DFT results

| compound | symmetry | case | method | result |
|---|---|---|---|---|
| Ag2AlBO4 | I-4, #82 | - | GGA-PBEsol | lowest q = 0 optical phonon frequency ν_opt (minus sign if imaginary) 73.01 1/cm |
| Cd3Hg2S4Te | Imm2, #44 | (010) facet, d_slab = 8.5 Å | GGA-PBEsol | ionisation energy 5.06 eV |
| Ga11GeSe6S6 | P3, #143 | middle one of the dopant pairs | r2SCAN+D3(BJ) | pair interaction energy (negative = attractive) -1.004 eV |
| Ge8Si5C3 | Cm, #8 | substitutional phosphorus impurity at the silicon site (PSi) (site 1 of 5), substitution level 1/15 | PET-OMat-S (machine-learned potential) | energy of substitution -0.01 eV |